r2SCAN meta-GGA gives a neutral In-on-Cu antisite in CuInCl4 (space group I-4) (30-atom cell) a calculated widest gap near the Fermi level of 1.714 eV and a calculated gap between filled and empty levels of 1.714 eV.

DFT-LDA predicts that ZrHf<sub>3</sub>Cl<sub>8</sub> (space group Cm) has a volume of 20 Å³/atom.

vdW-DF-cx predicts that Al<sub>6</sub>MoZr (space group P4/mmm) has a density of states within about 0.4 eV of the Fermi level of 0.395 states/eV per atom.

r2SCAN+D3(BJ) predicts that W<sub>2</sub>MoTaSe<sub>8</sub> (space group Pmm2) has a density of 8.464 g/cm³, a mean distance to the nearest neighbour of 2.537 Å, a lattice constant a of 3.341 Å, a lattice constant b of 12.95 Å, a lattice constant c of 5.789 Å and a mean distance from W to its 6 nearest neighbours of 2.537 Å.

r2SCAN meta-GGA predicts that a (100) slab of AlNiTi<sub>2</sub> (space group I4/mmm) (6.2 Å thick film) has a mean distance to the nearest neighbour of 2.525 Å, a distance between the film's outermost nuclei of 4.046 Å and a shortest distance between two atoms of 2.424 Å.

PBEsol+DMFT gives a Ba-for-Sr substitution in Ga<sub>4</sub>Rh<sub>2</sub>IrSr (space group R-3m) (1 out of 4) a largest lasting moment of a d shell in the paramagnet of 0.040 μB and a largest instantaneous moment of a d shell of 1.160 μB.

HSE06+D3(BJ) predicts that a neutral missing Ca atom in CdCa<sub>2</sub>I<sub>6</sub> (space group C2/m) (periodic cell with 27 atoms) has a calculated widest gap near the Fermi level of 2.092 eV, a calculated gap between filled and empty levels of 1.118 eV, a net spin moment of the cell of 2 μB and a largest spin moment on one atom of 0.335 μB.

GAM gives a (110) slab of Cu<sub>3</sub>InO<sub>2</sub> (space group Cmce) (11.4 Å thick film) an ionization potential of 4.3 eV.

optB88-vdW gives NbO<sub>2</sub> (niobium dioxide) (space group Cmcm) a density of states within about 0.4 eV of the Fermi level of 0.440 states/eV per atom.

RS-DDH predicts that a neutral missing In atom (site 3 of 3) in Al<sub>2</sub>In<sub>3</sub>P<sub>4</sub>Sb (space group Cm) (periodic cell with 30 atoms) (remark: doubtful) has a calculated widest gap near the Fermi level of 0.562 eV and a net spin moment of the cell of 1 μB.

BLYP predicts that a neutral Zr vacancy in ZrNiGe2 (space group P4/nmm) (32-atom cell) has a density of states within about 0.4 eV of the Fermi level of 0.622 states/eV per atom.

r2SCAN meta-GGA gives SnZrSiGeO<sub>8</sub> (space group I-4m2) a volume of 11 Å³/atom.

HSE06 hybrid DFT predicts that a neutral interstitial He atom in Bi<sub>2</sub>O<sub>3</sub> (bismuth oxide) (space group Pbcn) (40-atom simulation cell, Bi-rich chemical potentials) (remark: doubtful: it includes the strain energy of another functional's geometry) has a formation energy of 0.8 eV.

MS-PBEl predicts that a neutral Cu antisite on the At site in CuSr<sub>2</sub>O<sub>2</sub>At (space group R-3m) (periodic cell with 42 atoms) has a calculated widest gap near the Fermi level of 2.409 eV and a calculated gap between filled and empty levels of 2.409 eV.

PBEsol+SOC gives BaSi<sub>2</sub> (barium disilicide) (space group P6/mmm) a density of states within about 0.4 eV of the Fermi level of 0.524 states/eV per atom.

MACE-MPA-0+D3(BJ) (machine-learned potential) gives chalcopyrite BeSiAs2 (space group I-42d) a formation energy of -0.2 eV/atom.

r2SCAN+rVV10 predicts that a neutral missing Nb atom in Co<sub>8</sub>Nb<sub>2</sub>TaTi (space group P-4m2) (24-atom host supercell, chemical potentials taken from the elemental phases) (remark: doubtful: it includes the strain energy of another functional's geometry) has a formation energy of 2.5 eV.

WC gives a (11-20) slab of ZrHfO (space group P3m1) (8.1 Å thick film) (remark: doubtful: it includes the strain energy of another functional's geometry) a surface energy of 2.2 J/m2.

HSE06 hybrid DFT gives the (100) surface of Nb3N (space group Pnma) (11.0 Å film) (remark: doubtful: it includes the strain energy of another functional's geometry) a surface energy of 2.5 J/m2.

PET-OMat-S (machine-learned potential) predicts that Pt<sub>3</sub>NiCo<sub>2</sub>Si<sub>6</sub> (space group Pm) has a volume of 13 Å³/atom.

rMGGAC predicts that a (100) slab of Ag<sub>2</sub>SiSe<sub>3</sub> (space group Cmc2<sub>1</sub>) (12.0 Å thick film) has an ionization potential of 5.7 eV.

DD-RSH-CAM gives Sc2TaNbO8 (space group P2) an onset of strong absorption (10 per μm) of 6.231 eV, a reflectance at 589 nm of 12.37 %, a refractive index at 589 nm of 2.085, an extinction coefficient at 589 nm of 0.000, a refractive index at 193 nm of 2.990 and an extinction coefficient at 193 nm of 0.328.

r2SCAN+SOC gives Ta substituting for Nb in TiNb2Sn (space group P42/mmc) (1 in 16) (remark: doubtful: it includes the strain energy of another functional's geometry) a substitution energy of 0.2 eV.

r2SCAN+D3(BJ) predicts that a nanosheet of HgBr<sub>2</sub> (mercuric bromide) (space group P-3m1) (2L) has a calculated band gap of 2.3 eV. In experiments on bulk HgBr2 (Cmc21), the band gap is 3.6 eV.